LAK on r2SCAN geometries predicts that a Zn atom (with a share of the trapped electrons; neighbours O at 2.02, 2.05 and 2.19 Å; nearest metal Zn at 2.45 Å; 3.25 Å from the defect) at an O vacancy holding one H (charge -1; as H on metal; the missing O was bonded to 2 Ga and 1 Zn; nearest metals Ga at 1.6 Å, Zn at 2.0 Å, Ga at 2.9 Å, Zn at 3.0 Å and Zn at 3.3 Å) in amorphous Ga-Zn-O with Ga:Zn = 1:5 (remark: such values missed their lab check; a learned potential made the glass; metals trap two of the electrons, and in HSE06 such forms are almost never as stable as charge +1) has a ⁶⁷Zn NMR quadrupolar coupling parameter C_Q of 21.0 MHz and an EFG tensor asymmetry of 0.81.
DFT-r2SCAN gives a Zn atom (bonded to 4 O; 3.75 Å from the defect) at an O vacancy holding one H (charge -1; as H on metal; the missing O was bonded to 1 In and 3 Zn; nearest metals Zn at 1.9 Å, Zn at 2.1 Å, In at 2.3 Å, Zn at 2.4 Å and Zn at 2.8 Å) in amorphous In-Zn oxide (In:Zn = 1:2) (remark: such values missed their lab check; a learned potential made the glass; it may ionize in a larger cell; metals trap two of the electrons, and in HSE06 such forms are almost never as stable as charge +1) a ⁶⁷Zn NMR quadrupolar coupling parameter C_Q of -15.0 MHz and an EFG tensor asymmetry of 0.81.
LAK on r2SCAN geometries gives a Zn atom (bonded to 4 O; 3.22 Å from the defect) at interstitial H (charge -1; as H on metal; nearest metals Zn at 1.7 Å, In at 1.9 Å, Zn at 2.7 Å, Zn at 2.8 Å and Zn at 3.0 Å) in amorphous In-Zn-O with In:Zn = 1:5 (remark: such values missed their lab check; a learned potential made the glass; usually not the lowest form at this charge; includes a lasting rearrangement of the glass) a ⁶⁷Zn NMR quadrupolar coupling parameter C_Q of 22.4 MHz.